Computed values

SnCd2SiP4 (space group I-4, No. 82) by r2SCAN => ΔHf -0.22 eV atom⁻¹
Pt2B (space group P6_3/mmc, No. 194) by r2SCAN => ΔHf -0.19 eV atom⁻¹
Mn3STe2 (space group Imm2, No. 44) by PET-OMat-S (machine-learned potential) (remark: not the ground state) => ΔHf -0.20 eV atom⁻¹
SnPb3MgTe5 (space group R3m, No. 160) by r2SCAN => ΔHf -0.54 eV atom⁻¹
NiIr3Si2 (space group Ibam, No. 72) by vdW-DF-cx (remark: doubtful: it includes the strain energy of another functional's geometry) => ΔHf -0.38 eV atom⁻¹
GaInSc2N4 (space group Imm2, No. 44) by HSE06 => ΔHf -0.98 eV atom⁻¹
LaSiBi2 (space group P4/mmm) by PBEsol => ΔHf -0.38 eV atom⁻¹
CdPb3Se4 (space group I4/mmm, No. 139) by PET-OMAD-S (machine-learned potential) => ΔHf -0.49 eV atom⁻¹
Al3Rh2 (space group P-3m1, No. 164) by AM05 => ΔHf -0.78 eV atom⁻¹
CuPt3Co3 (space group Cm, No. 8) by HSE06 (remark: doubtful: it includes the strain energy of another functional's geometry) => ΔHf -0.27 eV atom⁻¹
Zn3Pt5 (space group Cmmm, No. 65) by WC (remark: doubtful: it includes the strain energy of another functional's geometry) => ΔHf -0.44 eV atom⁻¹
MnFe2 (space group Cmcm) by PBEsol => ΔHf -0.07 eV atom⁻¹
MgHf4N2S (space group P-6m2, No. 187) by PBEsol => ΔHf -1.36 eV atom⁻¹
Pt2RhCu5 (space group P3m1, No. 156) by PBEsol => ΔHf 0.01 eV atom⁻¹
PtAg (space group Pmmn) by RPA@r²SCAN (remark: doubtful: it includes the strain energy of another functional's geometry) => ΔHf -0.03 eV atom⁻¹
RuPtAg2Al4 (space group P4mm) by LDA (remark: doubtful: it includes the strain energy of another functional's geometry) => ΔHf -0.49 eV atom⁻¹